{"compound": "otherwise chlorine-terminated Si(001)-2×1 surface", "system": "reaction SiF4(g) → SiF3* + F* (dissociative adsorption) at the two atoms of one dimer (bare Si and bare Si), 2.36 nm² supercell", "method": "transition-state theory on r2SCAN+rVV10", "remark": "this method missed its lab check on barriers", "decadic logarithm of the rate of passage over the barrier (s⁻¹ per empty site) starting from gas at 1 Torr and 400 °C": 0.7, "decadic logarithm of the rate of passage over the barrier (s⁻¹ per empty site) starting from gas at 1 Torr and 600 °C": 1.0, "decadic logarithm of the rate of passage over the barrier (s⁻¹ per empty site) starting from gas at 1 Torr and 800 °C": 1.2, "decadic logarithm of the rate of passage over the barrier (s⁻¹ per empty site) starting from gas at 1 Torr and 1000 °C": 1.4, "log10 of the rate constant (s⁻¹) for reaction from the adsorbed state at 400 °C": 8.3, "log10 of the rate constant (s⁻¹) for reaction from the adsorbed state at 600 °C": 9.0}
{"compound": "ZrO2:(Ba,Ta) in the polar Pca2₁ phase, on 3.12% and 6.25% of cation sites respectively", "system": "fully relaxed Zr29Ta2BaO64 supercell, one special quasi-random structure", "method": "r2SCAN+rVV10", "remark": "not checked against measurements", "unit-cell parameter a [angstrom]": 5.286, "unit-cell dimension along the b axis [angstrom]": 5.077, "lattice constant c [angstrom]": 5.100}
{"compound": "Se + Ag system (two neutral atoms in free space)", "system": "most stable electronic state found within the spin-unrestricted approach", "method": "scalar-relativistic r2SCAN", "twice the total spin projection (2S_z) at 1.4 Å": 1, "twice the total spin projection (2S_z) at 1.5 Å": 1, "twice the total spin projection (2S_z) at 1.6 Å": 1, "twice the total spin projection (2S_z) at 1.8 Å": 1, "twice the total spin projection (2S_z) at 2 Å": 1, "twice the total spin projection (2S_z) at 2.2 Å": 1}
{"compound": "gaseous CoCp(CO)2", "system": "name: dicarbonyl(cyclopentadienyl)cobalt", "method": "ωB97M-V without VV10//ωB97X-D3(BJ)", "remark": "not checked against measurements", "mean static electronic polarisability [Å^3]": 16.0}
{"compound": "methyl-functionalized amorphous SiO2 (model of SiOCH) with 2.8 Si-CH3/nm² and 1.4 OH/nm²", "system": "reaction O-H* + PH2(tBu) → O-PH(tBu)* + H2 (PH2(tBu) = (tert-butyl)phosphine), in-plane cell area 1.45 nm², pressure of the gas 10 Pa", "method": "transition-state theory on rev-vdW-DF2//r2SCAN+rVV10", "remark": "this method missed its lab check on sticking probabilities; one patch of a glass that a learned potential made; the slab may have a lower form; with estimated vibrations", "log10 of the site-normalized net reaction rate in s⁻¹ at 150 °C, with competing channels neglected": -26.6, "log10 of the site-normalized net reaction rate in s⁻¹ at 250 °C, with competing channels neglected": -21.8, "log10 of the site-normalized net reaction rate in s⁻¹ at 350 °C, with competing channels neglected": -18.5, "log10 of the site-normalized net reaction rate in s⁻¹ at 450 °C, with competing channels neglected": -16.1}
{"compound": "dissociation step Al(C5H7O2)* → Al* + C5H7O2* (C5H7O2 = acetylacetonate) on Mo(110)", "system": "acac: acetylacetonate", "method": "harmonic transition-state theory on r2SCAN+rVV10//rev-vdW-DF2", "remark": "the same calculation in rev-vdW-DF2 missed its lab check on barriers; DFT didn't follow the whole path", "log₁₀ of the forward rate constant kf (s⁻¹) at 200 °C": 3.8, "log₁₀ of the forward rate constant kf (s⁻¹) at 300 °C": 5.5, "log₁₀ of the forward rate constant kf (s⁻¹) at 400 °C": 6.7, "log10 of the backward rate constant in site⁻¹ s⁻¹ at 300 °C and unit coverages": 7.2}
{"compound": "gaseous SiCl3(OSiH3)", "system": "name: trichloro(siloxy)silane", "method": "ωB97M-V without VV10//ωB97X-D3(BJ)", "remark": "not checked against measurements", "mean static electronic polarisability [Å^3]": 13.5}
{"compound": "amorphous Al2O3 with 7.2 OH groups/nm²", "system": "C atom (bonded to 3 H and C) of intact adsorbed BuNH2, surface concentration Γ = 0.90 nm⁻²", "method": "HSE06 ΔSCF on r2SCAN+rVV10 geometries", "remark": "one small patch, and a learned potential made the glass; the surface is metastable, as it has a lower form", "BE(C 1s) relative to E_vac of the surface prior to adsorption (single-line experimental calibration) [eV]": 290.19}
{"compound": "amorphous InGaZnO4 with a low mass density of 4.75 g cm⁻³", "system": "O atom (bonded to 1 Ga and 2 Zn; 3.92 Å from the defect) at interstitial H (charge +1; as a hydroxyl; nearest metals Ga at 2.4 Å, Zn at 2.5 Å, Zn at 2.7 Å, Zn at 2.7 Å and Zn at 3.2 Å)", "method": "LAK on r2SCAN geometries", "remark": "such values missed their lab check; a learned potential made the glass", "electric quadrupole coupling constant C_Q of the O-17 nucleus [MHz]": 5.00}
{"compound": "H3O⁺-assisted Si–O scission of SiF3-OSi(NH2)3 (SiON cluster model) by HF in water", "system": "1 M pre-complexed etchant, +3 explicit H2O, associative route", "method": "LC-ωPBE-D3(BJ)/SMD//B3LYP-D4", "remark": "this method missed its lab check", "G_rel of TS4 (Si-O scission, H transfer, T = 25 °C, isolated reactants as zero) [kJ mol⁻¹]": -33.8, "product-complex free energy at 25 °C, referenced to the free reactants [kJ mol⁻¹]": -58.6}
{"compound": "HF2⁻-mediated Si–O cleavage of SiF3-OGe(OH)3, a cluster model of oxidized SiGe, in aqueous solution", "system": "associative pathway, 3 additional explicit waters, etchant concentration 1 mol/L", "method": "PBE0-D3(BJ)/SMD//B3LYP-D4", "remark": "this method missed its lab check", "G(reactant complex) − G(separated reactants) at 25 °C [kJ mol⁻¹]": 4.2, "ΔG for forming the first intermediate, an adduct, from the separate reactants at 25 °C [kJ mol⁻¹]": -31.4, "ΔG(TS2) vs. separated reactants (Si–F formation, 4 H transfers, 25 °C) [kJ mol⁻¹]": 1.5, "Gibbs free energy of the second intermediate (adduct) relative to the separated reactants at 25 °C [kJ mol⁻¹]": -38.0, "ΔG(TS3, Si–O cleavage) vs. separated reactants at 25 °C [kJ mol⁻¹]": -21.0, "product-complex free energy at 25 °C, referenced to the free reactants [kJ mol⁻¹]": -41.8}
{"compound": "Ca and Si co-doped wurtzite AlN (16.7% and 16.7% of cation sites, respectively)", "system": "(0001) film, 0% biaxial strain, one Al32Ca8Si8N48 SQS", "method": "r2SCAN+rVV10", "remark": "not checked against measurements", "unit-cell parameter a [angstrom]": 3.181, "lattice constant c [angstrom]": 5.078}
{"compound": "a shorted capacitor of wurtzite Al0.75Y0.25N (0001) between N-ended NbN(111) electrodes", "system": "8 cation planes thick, ordered alloy with zigzag chains of the rarer cation, rock-salt NbN strained to fit the film, abrupt single-domain model", "method": "PBEsol on r2SCAN+rVV10 geometries", "remark": "not checked against measurements; the electrode is strained by up to 7.4%; an electrode reconstructed", "Ez in the film (+z along the out-of-plane polarization) [MV/cm]": -1.6}
{"compound": "Ag-doped Ru(10-10) (one substitutional dopant, site 0.7 Å below the surface)", "method": "RPBE on rescaled rev-vdW-DF2 geometries", "remark": "the same calculation in rev-vdW-DF2 missed its lab check on pure metals", "substitutional formation energy E_form (Ag supplied by solid silver, Ru removed to solid ruthenium) [eV]": 0.83, "segregation energy ΔE_seg referenced to a like site 4.6 Å beneath the surface (negative values favour this site) [eV]": -0.96}
{"compound": "Ni(CH2CHCH2)2* on Ni(111)", "method": "rev-vdW-DF2", "remark": "this method missed its lab check", "adsorption energy (negative values indicate binding) [eV]": -2.07, "formation energy (reference species: Ni(s), CH4(g), H2(g)) [eV]": 5.24}
{"compound": "the coincidence interface of tetragonal WSi2(110) with Ta-terminated WC-type TaN(0001)", "system": "matched at 4:9 surface cells, rotated by 0.2°, TaN strained by 3.1% and 2.3%", "method": "r2SCAN meta-GGA", "remark": "an idealized interface", "r_min(Si–N) across the interface [angstrom]": 3.71, "r_min(Si–Ta) across the interface [angstrom]": 2.53, "r_min(W–N) across the interface [angstrom]": 3.86, "r_min(W–Ta) across the interface [angstrom]": 2.58}
{"compound": "Hg2Cd", "space_group": "I4/mmm", "system": "r2SCAN structure", "method": "HSE06 hybrid DFT", "remark": "the lattice has imaginary phonons at 295 K in one or more functionals", "average Fermi velocity [×10⁵ m/s]": 15.4}
{"compound": "bond scission of adsorbed Al(C2H5)3F that gives Al(C2H5)2F* and C2H5* on the Al-terminated (100) surface of RuAl", "method": "RPBE//rev-vdW-DF2", "remark": "no saddle, as the path falls straight to the products", "top of the proposed energy profile, referenced to the adsorbed reactant [eV]": 0.37}
{"compound": "amorphous In-Ga-Zn oxide (In:Ga:Zn = 1:2:1)", "system": "Ga atom (neighbours O at 1.82, 1.82, 1.85 and 1.90 Å; nearest metal Zn at 2.70 Å; 3.07 Å from the defect) at interstitial H (charge +1; as a hydroxyl; nearest metals Zn at 2.4 Å, Zn at 2.5 Å, Zn at 2.7 Å, Ga at 3.1 Å and Ga at 3.1 Å)", "method": "LAK on r2SCAN geometries", "remark": "such values missed their lab check; a learned potential made the glass", "⁷¹Ga C_Q [MHz]": -19.0, "quadrupolar asymmetry": 0.26}
{"compound": "coherent rutile TiO2/HfO2 multilayer with periodic (001) stacking", "system": "alternating 3 and 3 cation layers, zero stress, space group Pm", "method": "r2SCAN+rVV10", "remark": "not checked against measurements; functionals give different space groups", "average Ti–ligand bond length [angstrom]": 1.964, "shortest Ti–ligand distance [angstrom]": 1.904, "effective CN of Ti atoms": 5.8, "Δr_max(Ti) from the ideal site [angstrom]": 0.14, "average Hf–ligand bond length [angstrom]": 2.070, "shortest Hf–ligand distance [angstrom]": 2.036}
{"compound": "an isolated pair of neutral Be and C atoms", "system": "lowest electronic state found, spin-unrestricted", "method": "scalar-relativistic r2SCAN", "⟨S²⟩ value at R = 0.05 Å": 0.00, "⟨S²⟩ value at R = 0.07 Å": 0.00, "⟨S²⟩ value at R = 0.1 Å": 0.00, "⟨S²⟩ value at R = 0.125 Å": 0.00, "⟨S²⟩ value at R = 0.15 Å": 0.00, "⟨S²⟩ value at R = 0.2 Å": 0.00}
{"compound": "electron-impact polar dissociation of P(SiH3) gas to P⁻ + SiH3⁺", "method": "ωB97M-V//ωB97X-D3(BJ)", "remark": "not checked against measurements", "thermochemical onset at 0 K [eV]": 9.91}
{"compound": "monoclinic HfO2", "space_group": "P21/c", "system": "Ti-on-Hf substitution (TiHf), charge -1, spin 1/2, about C1 symmetry, nucleus: O with 2 Hf at 2.02 to 2.04 Å and 1 Ti at 2.06 Å, 2.06 Å from the atom with the most spin", "method": "r2SCAN on HSE06 geometries", "remark": "in a test radical the isotropic part was over 25% off the all-electron value", "isotropic part of the ¹⁷O hyperfine tensor [MHz]": 2.81, "¹⁷O dipolar hyperfine coupling T (A∥ = a_iso + 2T) [MHz]": -1.20}
{"compound": "gaseous (di-sec-butylamino)silane (SiH3(NsBu2))", "system": "N atom (bonded to 2 C and Si), molecule in isolation", "method": "r2SCAN ΔSCF on r2SCAN+rVV10 geometries", "N 1s CEBE (vs. vacuum, calibrated to one measured line) [eV]": 403.56, "ΔBE(N 1s) vs. gas-phase NH3 (reference N bonded to 3 H) [eV]": -1.96, "N 1s initial-state shift vs. N bound to 3 H in NH3(g) [eV]": -0.01, "screening contribution to the N 1s binding energy shift with respect to N bound to 3 H atoms in gaseous NH3 [eV]": -1.95}
{"compound": "the gas-phase dissociative electron attachment e⁻ + VCp2 → VCp + Cp⁻", "method": "r2SCAN-D4//ωB97X-D3(BJ)", "remark": "not checked against measurements", "thermochemical onset at 0 K [eV]": 3.29}
{"compound": "gas-phase reaction ZnH(SH) → Zn + H2S", "method": "ωB97M(2)//PBE0-D3(BJ)", "remark": "not checked against measurements", "ΔH_298K for the reaction [kJ mol⁻¹]": 75.4}
{"compound": "WSi2", "system": "step along [1-10] on the (110) surface, C11b structure, unreconstructed, one layer high, from the vicinal (1 1 -1) surface with terraces 7.8 Å wide, lowest-energy edge termination in PBEsol at midway chemical potentials, whose least coordinated atom is Si with 5 neighbours, with 1 more Si atom per period than the crystal and its terraces would have", "method": "RPBE on rescaled PBEsol geometries", "remark": "the same calculation in r2SCAN+rVV10 missed its lab check; not converged with the slab's thickness or the k-mesh; the unreconstructed terrace may be unstable against steps", "step-edge formation energy per repeat (Δμ at the centre of the window between the elemental limits) [meV]": -120, "ledge energy per unit length at the centre of the chemical potential window set by the pure elements [meV/Å]": -26.1, "step energy per repeat unit under W-rich conditions (Δμ_W = 0 relative to elemental W) [meV]": 112, "step energy per repeat unit under Si-rich conditions (Δμ_Si = 0 relative to elemental Si) [meV]": -351}
{"compound": "amorphous Ta2O5 with 4.7 OH/nm²", "system": "reaction [C6H5N]H* + Hf(NMe2)4 → [C6H5N]Hf(NMe2)3* + HNMe2 (Hf(NMe2)4 = tetrakis(dimethylamido)hafnium) at a full inhibitor layer of aniline (bound by aniline + OH* → C6H6N* + H2O; 3.9 per nm²), in-plane cell area 1.27 nm², pressure of the gas 10 Pa", "method": "transition-state theory on r2SCAN+rVV10", "remark": "not checked against measurements; from a constrained structure, not a true saddle; one patch of a glass that a learned potential made; the slab has a lower form; with estimated vibrations", "Arrhenius Ea of the reaction from the adsorbed state at 250 °C [eV]": 1.47, "log10 of the pre-exponential factor for the reaction from the adsorbed state in s⁻¹ at 250 °C": 8.5, "lg(k/s⁻¹) for the reaction starting from the adsorbed state, 250 °C": -5.8, "log10 of the reaction probability at 250 °C": -18.7}
{"compound": "FeSi-type CoSi", "system": "r²SCAN geometry", "method": "HSE06 hybrid DFT", "remark": "its Fermi surface is small, so slight doping could change this greatly", "average Fermi velocity [×10⁵ m/s]": 2.21}
{"compound": "entrance-channel complex of the gas-phase MoOF4 + SiH(OSiH3)3 → MoH(O)F3 + SiF(OSiH3)3 reaction", "system": "singlet; second reactant: a molecular model of a hydride; surface modeled: silica", "method": "r2SCAN-D4//ωB97X-D3(BJ)", "remark": "not checked against measurements", "H − H(separated reactants) at 298 K [kJ mol⁻¹]": -54.2}
{"compound": "N interstitial at the coincidence-site-lattice interface between NiAl(110) and Si-terminated 3C-SiC(111)", "system": "area per solute 1.16 nm², supercell with 10:14 surface cells, rotation angle 10.9°, in-plane strains in SiC of 1.4% and -0.6%", "method": "r2SCAN meta-GGA", "remark": "this method missed its lab check; an idealized interface, with no sites tried inside the SiC; includes a transfer of charge that parted faces wouldn't have", "ΔW_sep per solute atom (Rice-Wang), solute on the SiC fracture surface, negative for embrittlement [eV]": 0.26, "solute-induced change in the work of separation per unit area, with the solute left on the SiC fracture surface [J m⁻²]": 0.04}
{"compound": "Cu(W) Σ11 (113)/[1-10] symmetric tilt grain boundary, fcc Cu host with W at the boundary", "system": "A = 0.85 nm² per solute", "method": "RPBE", "remark": "the same calculation in r2SCAN missed its lab check", "E_seg,min (from a bulk Cu substitutional site, negative if bound) [eV]": -0.12}